{"formula": "InRhF₆", "sg": "R3̄", "case": "Mn on the Rh site (MnRh), site fraction 1/4", "xc": "PBEsol", "substitutional energy [eV]": -3.43}
{"formula": "wolframite-type InNbO₄", "xc": "LDA", "remark": "doubtful: it includes the strain energy of another functional's geometry", "formation enthalpy [eV atom⁻¹]": -2.61}
{"formula": "BaPdCuGa₂(110) surface", "sg": "P4/nmm", "case": "10.9 Å thin film", "xc": "r2SCAN", "density of states N(E) averaged over approximately EF ± 0.2 eV [states/eV per atom]": 0.499}
{"formula": "FePd₃", "sg": "I4/mmm", "xc": "MEAM (force field)", "second-order elastic constant C44 [GPa]": 57.21, "ν (Hill average)": 0.381, "longitudinal sound velocity vl (polycrystalline) [km s⁻¹]": 4.643, "polycrystalline transverse sound velocity [km s⁻¹]": 2.034, "θD from the mean sound velocity [K]": 282.1}
{"formula": "Nb₂Co₃Cu", "sg": "R3̄m", "case": "neutral Cu-on-Nb antisite defect (CuNb), supercell of 24 atoms", "xc": "HISS", "density of states N(E) averaged over approximately EF ± 0.4 eV [states/eV per atom]": 0.387, "spin polarization near the Fermi level [%]": 14.29, "total magnetization of the cell [Bohr magnetons]": 27.16, "largest local spin magnetic moment μ_spin [Bohr magnetons]": 2.090}
{"formula": "Zn₂SiO₄ phase II", "observed": "Zn2SiO4 (willemite, R-3): band gap 5.4 eV", "xc": "BEEF-vdW", "calculated maximum gap around the Fermi energy [eV]": 3.011, "calculated energy gap between occupied and unoccupied states [eV]": 3.011}
{"formula": "CaCr₂B₆", "sg": "Immm", "case": "Fe on the Cr site (FeCr), site fraction 1/6", "xc": "MS1", "remark": "doubtful: the average over energy may be far from the value at the Fermi level itself, and can even change the other way", "density of states N(E) averaged over approximately EF ± 0.4 eV [states/eV per atom]": 0.377}
{"formula": "Rh4Ag5", "sg": "I4/mmm", "xc": "SOGGA", "reflectance at 589 nm [%]": 68.64, "index of refraction at 589 nm": 2.525, "k at 589 nm": 4.447, "index of refraction at 193 nm": 0.931, "k at 193 nm": 1.452}